[HSE06 ΔSCF on r²SCAN+rVV10 geometries] monoclinic HfO2(001) after amination, with bridge-bonded NH2 at 3.8 nm⁻² and bridge-bonded OH at 3.8 nm⁻², Cl atom (bonded to B, and to Hf of the surface; accepting an H bond from N) of intact adsorbed BCl3, surface coverage 0.95 nm⁻² (remark: not checked against measurements; the surface is metastable, as it has a lower form): core-level Cl 2p3/2 binding-energy shift (relative to Cl bonded to B in gaseous BCl3) = -3.27 eV
[PBEsol ΔSCF on r²SCAN+rVV10 geometries] OH-terminated α-cristobalite SiO2(101) bearing 4.9 single Si–OH groups per square nanometer, Cl atom (in CH3AlClO3; bonded to Al; accepting an H bond from O) of the adsorbed product of the step O-AlMeCl* + O3 → O-AlCl(CH2-OOOH)* (earlier: AlMe2Cl monomer binds at O-H and loses Me as CH4), surface coverage 0.61 nm⁻² (remark: not checked against measurements; the product may have lower forms): core-level Cl 2p3/2 binding-energy shift (relative to Cl bonded to Al in gaseous AlMe2Cl) = -0.43 eV
[RPBE ΔSCF on r²SCAN+rVV10 geometries] clean C54 TiSi2(001) surface, Cl atom (bonded to Ti of the surface) of reacted TaCl5 (split into Cl4Ta (on Si and Ti) and Cl (on Ti)), surface coverage 0.64 nm⁻² (remark: not checked against measurements; the thin slab distorts; the surface is metastable, as it has a lower form; other products may be lower): core-level Cl 2p3/2 binding-energy shift (relative to Cl bonded to Ta in gaseous TaCl5, a mean over 5 such atoms, after adding the adsorbate-free surface's work function) = -4.11 eV
[HSE06 ΔSCF on r²SCAN+rVV10 geometries] hydroxylated w-ZnO(0001) with a bridging OH coverage of 5.6 nm⁻², Cl atom (in ClH2Si; bonded to Si) of reacted SiH2Cl2 (split into ClH2Si (on O) and Cl (on Zn)), surface coverage 0.92 nm⁻² (remark: not checked against measurements; the slab has an unscreened polarization field; other products may be lower): core-level Cl 2p3/2 binding-energy shift (relative to Cl bonded to Si in gaseous SiH2Cl2) = -3.31 eV
[RPBE ΔSCF on r²SCAN+rVV10 geometries] Ir(111)-(2×2) with 0.25 ML of O in fcc sites, Cl atom (in Cl3OW; bonded to W, and to Ir of the surface; one of 3 alike) of reacted WOCl4 (split into Cl3OW (on Ir and O) and Cl (on Ir)), surface coverage 0.98 nm⁻² (remark: not checked against measurements; other products may be lower): core-level Cl 2p3/2 binding-energy shift (relative to Cl bonded to W in gaseous WOCl4, after adding the adsorbate-free surface's work function) = -1.67 eV
[PBEsol ΔSCF on r²SCAN+rVV10 geometries] bare W(110), Cl atom (bonded to 3 W of the surface; one of 3 alike) of reacted InCl3 (split into In (on W) and 3 × Cl (on W)), coverage 0.88 per nm² (remark: not checked against measurements; other products may be lower): core-level Cl 2p3/2 binding-energy shift (relative to Cl bonded to In in gaseous InCl3, after adding the adsorbate-free surface's work function) = -1.38 eV
[r²SCAN ΔSCF on r²SCAN+rVV10 geometries] uncovered (111) face of CoSi2 with a terminal silicon–cobalt–silicon trilayer, Cl atom (in AlCl2; bonded to Al; one of 2 alike) of reacted AlMeCl2 (split into AlCl2 (on Co) and CH3 (on Si)), surface coverage 0.91 nm⁻² (remark: not checked against measurements; other products may be lower): core-level Cl 2p3/2 binding-energy shift (relative to Cl bonded to Al in gaseous AlMeCl2, after adding the adsorbate-free surface's work function) = -2.37 eV, initial-state part of the Cl 2p3/2 shift (relative to Cl bonded to Al in gaseous AlMeCl2, after adding the adsorbate-free surface's work function) = -0.19 eV, final-state (screening) part of the Cl 2p3/2 shift (relative to Cl bonded to Al in gaseous AlMeCl2, after adding the adsorbate-free surface's work function) = -2.18 eV
[HSE06 ΔSCF on r²SCAN+rVV10 geometries] β-Si3N4(10-10) with 4.5 NH2 and 4.5 NH per nm², Cl atom (bonded to B; accepting 2 H bonds from N; one of 3 alike) of intact adsorbed BCl3, coverage 0.76 per nm² (remark: not checked against measurements): core-level Cl 2p3/2 binding-energy shift (relative to Cl bonded to B in gaseous BCl3) = -3.28 eV
[HSE06 ΔSCF on r²SCAN+rVV10 geometries] pristine Si0.5Ge0.5(100) with buckled dimers in a p(2×2) arrangement, Cl atom (bonded to Al, and to Si of the surface) of intact adsorbed AlCl3, surface coverage 0.82 nm⁻² (remark: not checked against measurements; one random arrangement of the alloy): core-level Cl 2p3/2 binding-energy shift (relative to Cl bonded to Al in gaseous AlCl3) = -1.86 eV
[PBEsol ΔSCF on r²SCAN+rVV10 geometries] clean Cu(111), Cl atom (bonded to Si) of intact adsorbed SiCl3, surface coverage 1.14 nm⁻² (remark: not checked against measurements): core-level Cl 2p3/2 binding-energy shift (relative to Cl bonded to H in gaseous HCl, after adding the adsorbate-free surface's work function) = -3.45 eV
[RPBE ΔSCF on r²SCAN+rVV10 geometries] pristine NiSi(010) in the Pnma setting with b as the smallest lattice parameter, Cl atom (bonded to Ta, and to Ni of the surface; Cl-Ta 2.39 Å, Cl-surface Ni 2.26 Å) of intact adsorbed TaCl5, surface coverage 0.89 nm⁻² (remark: not checked against measurements; the thin slab distorts; the surface is metastable, as it has a lower form; at best metastable, as a reacted form is lower): core-level Cl 2p3/2 binding-energy shift (relative to Cl bonded to Ta in gaseous TaCl5, a mean over 5 such atoms, after adding the adsorbate-free surface's work function) = -2.18 eV
[RPBE ΔSCF on r²SCAN+rVV10 geometries] clean, distorted cubic TaN(100) surface, Cl atom (bonded to Ta of the surface) of reacted SiH3Cl (split into SiH2 (on N and Ta), H (on Ta) and Cl (on Ta)), surface coverage 0.65 nm⁻² (remark: not checked against measurements; the thin slab distorts; the surface is metastable, as it has a lower form; the slab is probably too thin, so it may be 0.4 eV off; other products may be lower): core-level Cl 2p3/2 binding-energy shift (relative to Cl bonded to Si in gaseous SiH3Cl, after adding the adsorbate-free surface's work function) = -4.61 eV
[r²SCAN ΔSCF on r²SCAN+rVV10 geometries] clean α-Al2O3(1-102), Cl atom (bonded to Hf) of intact adsorbed HfCl4, surface coverage 0.82 nm⁻² (remark: not checked against measurements): core-level Cl 2p3/2 binding-energy shift (relative to Cl bonded to Hf in gaseous HfCl4) = -2.67 eV, initial-state part of the Cl 2p3/2 shift (relative to Cl bonded to Hf in gaseous HfCl4) = -1.70 eV, final-state (screening) part of the Cl 2p3/2 shift (relative to Cl bonded to Hf in gaseous HfCl4) = -0.97 eV